Computed values

1. monoclinic In2GaAlP4 (Pc), neutral point defect V_Al, calculated in a cell of 32 atoms: DFT (r2SCAN) (remark: doubtful: a label or description may not fit the structure that was computed) average outward relaxation of the first-neighbor shell around the defect -0.664 angstrom
2. rhombohedral Mn21Au2C6 (R3m), closely spaced impurity pair: DFT (r2SCAN) (remark: doubtful: it includes the strain energy of another functional's geometry) E_int of the pair (< 0 for attraction) -0.516 eV
3. WC-type molybdenum mononitride (P-6m2), point defect Zn_Mo, 12.5% Zn-doped: DFT (PBEsol) density of electronic states g(E) within roughly 0.4 eV on either side of the Fermi level 0.428 states/eV per atom
4. InBi (P4/nmm), (101) surface, 3.5 Å film: hybrid DFT (HSE06) (remark: doubtful) density of electronic states g(E) within roughly 0.2 eV on either side of the Fermi level 0.271 states/eV per atom
5. orthorhombic Eu2CuAu3Ge4 (C222): DFT (PBEsol) density of electronic states g(E) within roughly 0.4 eV on either side of the Fermi level 1.568 states/eV per atom, spin polarization near the Fermi level 80.49 %, largest local spin magnetic moment μ_spin 6.495 μB, ΔH_mix relative to EuCu2Ge2 (I4/mmm) and EuAu2Ge2 (I4/mmm) 2.064 meV atom⁻¹
6. trigonal InAl2NAs2 (P3m1): PET-OMat-S (machine-learned potential) G_VRH 38.88 GPa, aggregate Young's modulus Y (VRH) 99.50 GPa, elastic stiffness c11 135.1 GPa, elastic stiffness c12 46.80 GPa, elastic stiffness c13 38.51 GPa, elastic stiffness c33 159.7 GPa
7. tetragonal silver zinc phosphate (AgZnPO4) (I-4): hybrid DFT (HSE06) electron effective mass m* 0.45 m₀
8. triclinic AuSe6Br2 (P-1), neutral point defect Se_Br, calculated in a cell of 27 atoms: r²SCAN+D3(BJ) (remark: doubtful: the average over energy may be far from the value at the Fermi level itself, and can even change the other way) density of electronic states g(E) within roughly 0.4 eV on either side of the Fermi level 0.298 states/eV per atom
9. orthorhombic Pd2P (Cmc2_1): hybrid DFT (HSE06) density of electronic states g(E) within roughly 0.4 eV on either side of the Fermi level 0.242 states/eV per atom
10. MnPtF6 (R-3), (10-10) surface, 4.5 Å film: hybrid DFT (HSE06) (remark: not the ground state) ionisation energy 8.09 eV
11. orthorhombic Ir3RhAl12 (Imm2): DFT (PBEsol) density of electronic states g(E) within roughly 0.4 eV on either side of the Fermi level 0.228 states/eV per atom, ΔH_mix relative to IrAl3 (P63/mmc) and RhAl3 (P63/mmc) 1.904 meV atom⁻¹
12. HfSTe, nanosheet: DFT (r2SCAN) length of lattice vector a 3.779 angstrom, unit-cell edge length b 6.579 angstrom, distance between the outermost atomic planes 3.759 angstrom
13. tetragonal ordered ZnTe0.5S0.5 (P-4m2): DFT (PBEsol) D_calc 5.162 g/cm^3, ⟨d_NN⟩ 2.428 angstrom, mean bond length at the S site for 4-fold coordination 2.376 angstrom, mean bond length at the Te site for 4-fold coordination 2.584 angstrom
14. Ba3Fe2O8 (R-3m): CHGNet 0.3.0 (machine-learned potential) atomic volume 16.6 A^3/atom
15. hexagonal KCoCl3(10-10) slab (P6_3/mmc), 5.9 Å thick layer: MACE-MPA-0 (machine-learned potential) specific surface energy 0.11 J m-2
16. orthorhombic nickel germanide(110) slab, 5.8 Å thick layer: DFT (r2SCAN) density of electronic states g(E) within roughly 0.2 eV on either side of the Fermi level 0.524 states/eV per atom
17. SnGe6Se3Te4 (Cm), neutral Ge vacancy (site 4 of 6), 42-atom cell, from the pure elements: r²SCAN+rVV10 (remark: doubtful) energy of formation 0.32 eV
18. orthorhombic CaMg4Ir (Pmma), neutral point defect Ir_Mg (site 1 of 3), calculated in a cell of 24 atoms: r²SCAN+rVV10 density of electronic states g(E) within roughly 0.4 eV on either side of the Fermi level 0.510 states/eV per atom
19. HfTaVC2 (R3m), (11-20) surface, 6.2 Å film: hybrid DFT (HSE06) calculated band-gap energy 0.00 eV
20. YScAuAg, (110)-oriented film, ca. 10 Å thick, outermost silver exchanged for zinc: MS0 E_vac − E_F 3.56 eV
21. Ca3FeN3 (Cmcm), (110) surface, 12.8 Å film: vdW-DF-cx calculated band-gap energy 0.00 eV
22. HfTaC2 (P4/nmm), (110) surface, 4.5 Å film: DFT (PBEsol) specific surface energy 2.06 J m-2
23. orthorhombic VTe5 (Cmcm), nanosheet, 1-layer: r²SCAN+D3(BJ) ⟨d_NN⟩ 2.773 angstrom, distance between the outermost atomic planes 4.963 angstrom, length of lattice vector a 3.901 angstrom, unit-cell edge length b 13.56 angstrom
24. monoclinic KLi2ScSb2 (C2/m): PET-OMat-S (machine-learned potential) K_0 26 GPa
25. rhombohedral Hf2WAl3 (R-3m): N12 density of electronic states g(E) within roughly 0.4 eV on either side of the Fermi level 0.628 states/eV per atom
26. monoclinic Fe3Ir8 (C2/m): DFT (LDA) density of electronic states g(E) within roughly 0.4 eV on either side of the Fermi level 1.096 states/eV per atom, spin polarization near the Fermi level 0.35 %, largest local spin magnetic moment μ_spin 2.170 μB
27. orthorhombic NiAgIn2(010) slab (Imm2), 4.3 Å thick layer: hybrid DFT (HSE06) calculated band-gap energy 0.00 eV
28. tetragonal Y2RuAgC (P4/mmm), point defect Cd_Ag, 1 out of 6: HISS density of electronic states g(E) within roughly 0.4 eV on either side of the Fermi level 0.351 states/eV per atom
29. Sc5Pt4Sn (P4/mmm), Ti substituting for Sc (site 3 of 3), 1 in 20: r²SCAN+SOC (remark: doubtful: it includes the strain energy of another functional's geometry) substitutional energy 1.11 eV
30. tetragonal RuCo2Al3(110) slab (P4/mmm), 8.2 Å thick layer: hybrid DFT (HSE06) (remark: doubtful: it includes the strain energy of another functional's geometry) specific surface energy 2.51 J m-2
31. monoclinic MgCd2Te3(010) slab (Cc), 20.6 Å thick layer: DFT (r2SCAN) EA 3.70 eV
32. Ba2SrPbSe4 (P2/m), neutral Ba vacancy (site 2 of 2), 32-atom cell, from the pure elements: r²SCAN+rVV10 (remark: doubtful: it includes the strain energy of another functional's geometry) energy of formation 7.43 eV